Simulation summary

PBE predicts that ScInAl2O6 (R3, no. 146) (remark: doubtful) has an orientationally averaged effective hole mass (harmonic average) of 2.301 m_e.
PBEsol predicts that B2NP (R3m, no. 160) (remark: doubtful: the gap is so narrow that the bands may be inverted) has an orientationally averaged effective hole mass (harmonic average) of 0.302 m_e.
PBEsol gives Al2InGa9N12 (P31m, no. 157) an orientationally averaged effective hole mass (harmonic average) of 0.451 m_e and an enthalpy of mixing ΔH_mix from the P3m1 end members InGa3N4 and AlGa3N4 of -12.24 meV/atom.
PBE predicts that a sheet of 2H-WSSe (P6_3mc, no. 186) (thickness of 2 layers) has an orientationally averaged effective hole mass (harmonic average) of 1.015 m_e.
r2SCAN gives tetradymite (Bi2Te2S) an orientationally averaged effective hole mass (harmonic average) of 0.198 m_e.
PBEsol predicts that InAlO3 (R3m, no. 160) (remark: doubtful) has an orientationally averaged effective hole mass (harmonic average) of 1.465 m_e.
LDA predicts that corundum-type gallium oxide has an orientationally averaged effective hole mass (harmonic average) of 1.391 m_e.
PBEsol predicts that thallium arsenic selenide (R3m, no. 160) (remark: doubtful: the gap is so narrow that the bands may be inverted) has an orientationally averaged effective hole mass (harmonic average) of 0.263 m_e.
PBE+D3(BJ) gives a sheet of copper(I) iodide (P3m1, no. 156) (1L) an orientationally averaged effective hole mass (harmonic average) of 0.520 m_e.
PBE+D3(BJ) gives As2SSeCl2 (P2_1/m, no. 11) an orientationally averaged effective hole mass (harmonic average) of 1.123 m_e.
rev-vdW-DF2 predicts that MgGeSi2O6 (R3, no. 146) has an orientationally averaged effective hole mass (harmonic average) of 1.270 m_e.
rev-vdW-DF2 gives Li4Mg4As3P (P-43m, no. 215) an orientationally averaged effective hole mass (harmonic average) of 0.302 m_e.
BLYP gives MgCd4ZnS6 (Pm) an orientationally averaged effective hole mass (harmonic average) of 0.434 m_e.
PBE gives InGa2B3N3P3 (P31m, no. 157) (remark: doubtful: the gap is so narrow that the bands may be inverted) an orientationally averaged effective hole mass (harmonic average) of 0.350 m_e.
r2SCAN+D3(BJ) gives a sheet of WMoSSe3 (Cm, no. 8) (1L) an orientationally averaged effective hole mass (harmonic average) of 0.509 m_e.
PBE+D3(BJ) gives InAl4P5 (R3m, no. 160) an orientationally averaged effective hole mass (harmonic average) of 0.387 m_e.
r2SCAN+D3(BJ) gives a sheet of zirconium molybdate (P-3m1, no. 164) (thickness of 2 layers) an orientationally averaged effective hole mass (harmonic average) of 4.923 m_e.
revTPSS predicts that Rb2KNaS6 (Cm, no. 8) (remark: doubtful) has an orientationally averaged effective hole mass (harmonic average) of 2.885 m_e.
PBEsol predicts that InAl2B3N6 (Cm, no. 8) (remark: doubtful) has an orientationally averaged effective hole mass (harmonic average) of 1.401 m_e.
PBE+D3(BJ) predicts that hexagonal lithium peroxide has an orientationally averaged effective hole mass (harmonic average) of 2.658 m_e.
WC gives Si3GeN4O2 (P1, no. 1) (remark: doubtful) an orientationally averaged effective hole mass (harmonic average) of 2.806 m_e.
WC predicts that BaSrSnTiO6 (F-43m, no. 216) (remark: doubtful) has an orientationally averaged effective hole mass (harmonic average) of 1.102 m_e.
PBEsol predicts that BaAg2HfO4 (C2/m, no. 12) (remark: doubtful) has an orientationally averaged effective hole mass (harmonic average) of 1.330 m_e.
r2SCAN+D3(BJ) gives BiSbSe2S (R3m, no. 160) an orientationally averaged effective hole mass (harmonic average) of 0.293 m_e.